triclinic Br8KLi2Os (P-1) by r²SCAN+rVV10 shifted to the HSE06 gap → theoretical onset above band gap 0.05 eV, onset of direct absorption at 10 per μm 1.59 eV, direct absorption at 589 nm 23 per μm, efficiency of an ideal solar cell 0.5 μm thick by direct absorption 31.5 %
tetragonal BCo2RuZr (P4/mmm) by r2SCAN → elastic constant (C11) 397 GPa, elastic constant (C12) 105 GPa, elastic constant (C13) 98.3 GPa, elastic constant (C33) 458 GPa, elastic constant (C44) 94.5 GPa, elastic constant (C66) 80.8 GPa
rhombohedral Ac2At2Ge (R-3m) by r²SCAN+rVV10 → distance to the next valence band 0.00 eV
triclinic C30H34P2S2 (P1) by r²SCAN+rVV10 shifted to the HSE06 gap → refractive index at long wavelengths 1.84, electronic permittivity 3.38, refractive index at 589 nm 1.95, birefringence at long wavelengths 0.211, birefringence at 589 nm 0.376, Abbe number 5.0